BaGa(BO3)F2 [P63/m] by DFT (r2SCAN) → volumetric mass density 5.08 g/cm3, decomposition energy (negative if stable) -17 meV per atom, cohesive energy per atom 5.72 eV/atom
Ba3Sn13O16 [P-6], spin polarisation off by r2SCANh → calculated E_g^dir 2.59 eV, volumetric mass density 6.03 g/cm3
α-Bi2Mo3O12, Au-for-Bi substitution (AuBi) by the study of a defect (r2SCAN, against HSE06's band edges) → defect formation energy at mid-gap under the most favorable growth conditions 2.82 eV
CsHg2Br5 [P2_1/m], spin polarisation off by r2SCAN+rVV10 → volumetric mass density 5.75 g/cm3, cohesive energy per atom 2.16 eV/atom
PbZr3O7 [P21/m] by DFT (r2SCAN) → self-trapped hole level depth 1.73 eV, hole self-trapping energy 0.645 eV
Hf3Tl [I4/mmm], (101) surface by DFT (r2SCAN) → work function Φ 4.16 eV
ZnN2H4Te [P2_1] by hybrid DFT (HSE06) → calculated E_g^dir 3.37 eV
YPd5Te [P4/mmm] by DFT (r2SCAN) → formation energy from the elements -0.64 eV/atom
Ag2CdSnTe3Se [Cm], (0 1 0)-oriented surface by RPBE (remark: relaxed again to a volume 10% larger than its try's) → E_ads(C) from RPBE 4.68 eV
Mn2Al2Ge [C2/m] by DFT (r2SCAN) → formation energy from the elements -0.12 eV/atom
Gd2ZrO5 [C2/c] by hybrid DFT (HSE06) → calculated electronic band gap 4.76 eV
Eu3(BO3)2 [C2/c] by hybrid DFT (HSE06) → calculated electronic band gap 2.36 eV